According to r2SCAN+rVV10 + harmonic transition-state theory on rescaled r2SCAN geometries and vibrations, interstitial O (O_{i}) diffusion in Hf (space group P63/mmc) (along the fastest axis, almost isotropic, H2O and H2 partial pressures of 1 bar each, dilute-solution approximation, compound formation neglected) (remark: the same calculation in r2SCAN missed its lab check on diffusivities; beyond the dilute limit, so only a formal value) has a log10 of the permeability in atoms/(m s) (100 °C) of 41.2, a log10 of the permeability in atoms/(m s) (400 °C) of 32.0 and a log10 of the permeability in atoms/(m s) (800 °C) of 27.9. At the PBEsol + harmonic transition-state theory on rescaled r2SCAN geometries and vibrations level, interstitial S (S_{i}) diffusion in Cu (space group Fm-3m) (H2S and H2 partial pressures of 1 bar each, dilute-solution approximation, compound formation neglected) (remark: not checked against measurements; the small cell strains the saddle, raising its energy) shows a log10 of the permeability in atoms/(m s) (100 °C) of -26.5, a log10 of the permeability in atoms/(m s) (400 °C) of -5.6 and a log10 of the permeability in atoms/(m s) (800 °C) of 4.2. At the PBEsol + harmonic transition-state theory on rescaled r2SCAN geometries and vibrations level, interstitial N (N_{i}) diffusion in OsAl (space group Pm-3m) (NH3 and H2 partial pressures of 1 bar each, dilute-solution approximation, compound formation neglected) (remark: not checked against measurements) shows a log10 of the permeability in atoms/(m s) (100 °C) of -23.5, a log10 of the permeability in atoms/(m s) (400 °C) of -2.2 and a log10 of the permeability in atoms/(m s) (800 °C) of 7.8. According to r2SCAN + harmonic transition-state theory on rescaled RPBE geometries and vibrations, O migration by the interstitial mechanism in Co (space group P63/mmc) (ferromagnetic, in the fastest direction, nearly isotropic, under 1 bar each of H2O and H2, as if the solution stayed dilute and no compound formed) (remark: the same calculation in RPBE missed its lab check on diffusivities; this functional tends to overestimate metals' moments) has a log10 of the permeability in atoms/(m s) (100 °C) of -18.6, a log10 of the permeability in atoms/(m s) (400 °C) of -1.1 and a log10 of the permeability in atoms/(m s) (800 °C) of 7.1. At the r2SCAN + harmonic transition-state theory level, interstitial B (B_{i}) diffusion in Pt (space group Fm-3m) (B2H6 and H2 partial pressures of 1 bar each, dilute-solution approximation, compound formation neglected) (remark: this method missed its lab check on diffusivities; run without spin, though r2SCAN would give the crystal moments; beyond the dilute limit, so only a formal value) shows a log10 of the permeability in atoms/(m s) (100 °C) of 17.0, a log10 of the permeability in atoms/(m s) (400 °C) of 21.8 and a log10 of the permeability in atoms/(m s) (800 °C) of 24.2. At the PBEsol + harmonic transition-state theory on rescaled r2SCAN geometries and vibrations level, S migration by the interstitial mechanism in CoAl (space group Pm-3m) (under 1 bar each of H2S and H2, as if the solution stayed dilute and no compound formed) (remark: not checked against measurements; run without spin, though r2SCAN would give the crystal moments; the small cell strains the interstitial, raising its energy; the small cell strains the saddle, raising its energy) shows a log10 of the permeability in atoms/(m s) (100 °C) of -59.4, a log10 of the permeability in atoms/(m s) (400 °C) of -24.1 and a log10 of the permeability in atoms/(m s) (800 °C) of -7.6. At the RPBE + harmonic transition-state theory on rescaled r2SCAN geometries and vibrations level, interstitial Br (Br_{i}) diffusion in NiAl (space group Pm-3m) (Br2 pressure of 1 bar, dilute limit assumed, compound phases excluded) (remark: not checked against measurements; the small cell strains the interstitial, raising its energy; the small cell strains the saddle, raising its energy) shows a log10 of the permeability in atoms/(m s) (100 °C) of -85.7, a log10 of the permeability in atoms/(m s) (400 °C) of -39.7 and a log10 of the permeability in atoms/(m s) (800 °C) of -18.3. According to RPBE + harmonic transition-state theory on rescaled r2SCAN geometries and vibrations, interstitial H (H_{i}) diffusion in IrO2 (space group P42/mnm) (without tunneling correction, parallel to [001] (fastest direction), H2 pressure of 1 bar, dilute-solution approximation, ignoring compound precipitation) (remark: not checked against measurements) has a log10 of the permeability in atoms/(m s) (100 °C) of 3.6, a log10 of the permeability in atoms/(m s) (400 °C) of 10.7 and a log10 of the permeability in atoms/(m s) (800 °C) of 14.0. According to RPBE + harmonic transition-state theory on rescaled r2SCAN geometries and vibrations, interstitial F (F_{i}) diffusion in CuAl2 (space group I4/mcm) (∥ [001] (fastest axis), P_F2 = 1 bar, hypothetical dilute solid solution with no compound formed) (remark: not checked against measurements; beyond the dilute limit, so only a formal value) has a log10 of the permeability in atoms/(m s) (100 °C) of 49.7, a log10 of the permeability in atoms/(m s) (400 °C) of 35.6 and a log10 of the permeability in atoms/(m s) (800 °C) of 29.2. According to RPBE + harmonic transition-state theory on rescaled r2SCAN geometries and vibrations, P migration by the interstitial mechanism in Ir (space group Fm-3m) (under 1 bar each of PH3 and H2, as if the solution stayed dilute and no compound formed) (remark: not checked against measurements; the small cell strains the interstitial, raising its energy; the small cell strains the saddle, raising its energy) has a log10 of the permeability in atoms/(m s) (100 °C) of -48.0, a log10 of the permeability in atoms/(m s) (400 °C) of -16.4 and a log10 of the permeability in atoms/(m s) (800 °C) of -1.6. According to r2SCAN+rVV10 + harmonic transition-state theory on rescaled r2SCAN geometries and vibrations, interstitial F (F_{i}) diffusion in Ti2N (space group P42/mnm) (∥ [001] (fastest axis), P_F2 = 1 bar, hypothetical dilute solid solution with no compound formed) (remark: not checked against measurements; beyond the dilute limit, so only a formal value) has a log10 of the permeability in atoms/(m s) (100 °C) of 55.3, a log10 of the permeability in atoms/(m s) (400 °C) of 38.5 and a log10 of the permeability in atoms/(m s) (800 °C) of 30.8. At the r2SCAN+rVV10 + harmonic transition-state theory on rescaled r2SCAN geometries and vibrations level, interstitial I (I_{i}) diffusion in Al3Sc (space group Pm-3m) (at rest I takes a site of Al and pushes that atom out, under 1 bar each of HI and H2, as if the solution stayed dilute and no compound formed) (remark: not checked against measurements; the small cell strains the interstitial, raising its energy; the small cell strains the saddle, raising its energy) shows a log10 of the permeability in atoms/(m s) (100 °C) of -75.1, a log10 of the permeability in atoms/(m s) (400 °C) of -34.0 and a log10 of the permeability in atoms/(m s) (800 °C) of -14.9. At the PBEsol + harmonic transition-state theory on rescaled r2SCAN geometries and vibrations level, Cl migration by the interstitial mechanism in TiN (space group Fm-3m) (at rest Cl takes a site of N and pushes that atom out, under 1 bar of Cl2, as if the solution stayed dilute and no compound formed) (remark: not checked against measurements; the small cell strains the interstitial, raising its energy; the small cell strains the saddle, raising its energy) shows a log10 of the permeability in atoms/(m s) (100 °C) of -132.3, a log10 of the permeability in atoms/(m s) (400 °C) of -65.5 and a log10 of the permeability in atoms/(m s) (800 °C) of -34.6. According to PBEsol + harmonic transition-state theory on rescaled r2SCAN geometries and vibrations, interstitial O (O_{i}) diffusion in RhSi (space group Pnma) (along [010], the fastest diffusion direction, p(H2O) = p(H2) = 1 bar, assuming a dilute solution and no compound formation) (remark: not checked against measurements; rough, as the barrier is comparable to kT) has a log10 of the permeability in atoms/(m s) (100 °C) of -19.6, a log10 of the permeability in atoms/(m s) (400 °C) of -1.9 and a log10 of the permeability in atoms/(m s) (800 °C) of 6.4. According to r2SCAN + harmonic transition-state theory, interstitial P (P_{i}) diffusion in W (space group Im-3m) (PH3 and H2 partial pressures of 1 bar each, dilute-solution approximation, compound formation neglected) (remark: not checked against measurements; the barrier differs much at the rougher settings that chose the path) has a log10 of the permeability in atoms/(m s) (100 °C) of -60.9, a log10 of the permeability in atoms/(m s) (400 °C) of -23.9 and a log10 of the permeability in atoms/(m s) (800 °C) of -6.5. At the r2SCAN+rVV10 + harmonic transition-state theory on rescaled r2SCAN geometries and vibrations level, interstitial S (S_{i}) diffusion in RuAl (space group Pm-3m) (S2 pressure of 1 bar, dilute limit assumed, compound phases excluded) (remark: not checked against measurements) shows a log10 of the permeability in atoms/(m s) (100 °C) of -25.9, a log10 of the permeability in atoms/(m s) (400 °C) of -6.4 and a log10 of the permeability in atoms/(m s) (800 °C) of 2.7.